First-principles data

reaction in which aqueous H2O2 oxidizes the silicon–silicon bond of the Si(SiH3)(SnH3)(OH)-SiH3 cluster model for SiGeSn, 3 further explicit waters, etchant at 1 mol/L, one-step oxidation by ωB97M-V/SMD//B3LYP-D4 (remark: this method missed its lab check) => G(reactant complex) − G(separated reactants) at 25 °C 22.2 kJ/mol, free energy of the product complex with respect to the isolated reactants at 25 °C -498.3 kJ/mol
the aqueous cleavage of the Si-N bond of Si(NH2)3-NHBH2 (a cluster model of SiBN) by HF, 3 further explicit waters, etchant at 1 mol/L, associative path by PBE0-D3(BJ)/SMD//B3LYP-D4 (remark: this method missed its lab check) => G(reactant complex) − G(separated reactants) at 25 °C -2.8 kJ/mol, G(TS1) − G(separated reactants) for Si–F formation at 25 °C 10.1 kJ/mol, ΔG for forming the first intermediate, an adduct, from the separate reactants at 25 °C -45.8 kJ/mol, free energy of the second transition state (Si-O bond formation with 2 hydrogen transfers) with respect to the isolated reactants at 25 °C 22.8 kJ/mol, Gibbs free energy of the second intermediate (adduct) relative to the separated reactants at 25 °C -54.1 kJ/mol, ΔG‡(TS3) relative to separated reactants (Si–N scission + 2 H transfers, 25 °C) 36.8 kJ/mol